First-principles data

TiNiP2 (space group Pnma) was studied in r2SCAN meta-GGA, where its bulk elastic modulus equals 154 GPa.